Simulation summary

Crystal  Space group  Case  Method  Formation energy [eV/atom]
AlZr2Sb2  Imm2, No. 44  -  r2SCAN+rVV10  -0.69
NaSr2Ni2O6  C2/c  -  r2SCAN+U  -1.84
TiIn2CaO6  Pc, No. 7  -  DFT-r2SCAN  -2.60
Cd3Na2S6  C2, No. 5  -  r2SCAN+rVV10  -0.73
Ge2Te  P3m1  -  r2SCAN+rVV10  -0.01
TiGa2MgO6  R-3, No. 148  -  DFT-r2SCAN  -2.64
thiospinel magnesium thiochromite  -  -  DFT-r2SCAN  -1.25
CaC2As2  Pm, No. 6  -  DFT-r2SCAN  -0.46
Y8Si  P-3m1, No. 164  -  DFT-r2SCAN  -0.09
Mn5MoTaHf2  R-3m, No. 166  -  DFT-r2SCAN  -0.10
NbInO3  Fd-3m, No. 227  -  DFT-r2SCAN  -2.28
ZrNbMoN5  P21  -  DFT-r2SCAN  -0.97
LaRhS3  Pnma  -  r2SCAN+rVV10  -1.59
orthorhombic zinc tin nitride  Pna21, No. 33  -  DFT-r2SCAN  -0.09
SiNF  Pca21, No. 29  without spin polarization  r2SCAN+rVV10  -2.23
InYBa3Sb4  Pnma, No. 62  -  DFT-r2SCAN  -1.14
NbTi3Ge2  Pm, No. 6  -  DFT-r2SCAN  -0.66
Sc2Ge5  R-3m  -  DFT-r2SCAN  -0.41
SrSc3As3  R3m  -  DFT-r2SCAN  -1.28
TiGe5  P21/m, No. 11  -  DFT-r2SCAN  -0.16
Ge2Bi5  P1, No. 1  -  r2SCAN+rVV10  0.06
Ca2Au2O3  C2/m  -  DFT-r2SCAN  -1.84
Gd4O5  Iba2  -  DFT-r2SCAN  -3.40
Cu5Sc3  C2/c, No. 15  without spin polarization  DFT-r2SCAN  -0.24
Nb2Zn2Te5  P1, No. 1  -  r2SCAN+rVV10  -0.48
Ni2NdSbO6  P-1, No. 2  -  r2SCAN+U+rVV10  -2.01
Ti3GaN4  P3m1, No. 156  -  DFT-r2SCAN  -1.49
GaSr3O2  Cmcm, No. 63  -  DFT-r2SCAN  -1.99
RuTi2O7  P21/c, No. 14  -  r2SCAN+rVV10  -2.34
IrMnB  Amm2, No. 38  -  DFT-r2SCAN  -0.37
Ge2SiS6  Pna21, No. 33  -  r2SCAN+rVV10  -0.49
RuGa2O6  Pna21, No. 33  -  DFT-r2SCAN  -1.49